[r2SCAN] SrPt4Ga6 [P-6m2]: interband ε2 (0.5 eV) = 94, interband ε2 (0.75 eV) = 78, interband ε2 (1 eV) = 45, interband ε2 (1.25 eV) = 37, interband ε2 (1.5 eV) = 25, interband ε2 (2 eV) = 15
[r2SCAN] SrGa4Al2 [Immm]: interband ε2 (0.5 eV) = 12, interband ε2 (0.75 eV) = 11, interband ε2 (1 eV) = 21, interband ε2 (1.25 eV) = 28, interband ε2 (1.5 eV) = 31, interband ε2 (2 eV) = 35